First-principles data

Within HSE06, a neutral Pt vacancy in ScHfPtPd in F-43m (32-atom cell) is found to have a DOS within ~0.4 eV of EF of 0.606 states/eV per atom. Within PBEsol, N_O (site 1 of 2) in cubic Ba2Ir3O9 in I23, No. 197 (1 in 18) is found to have a DOS within ~0.4 eV of EF of 0.550 states/eV per atom. monoclinic Sn6AsTe3S2 in C2/m, No. 12 was studied in TM, where its DOS within ~0.4 eV of EF equals 0.323 states/eV per atom. Within HSE06, tetragonal YNb2Ru3 in P4/mmm, No. 123 is found to have a DOS within ~0.4 eV of EF of 0.519 states/eV per atom.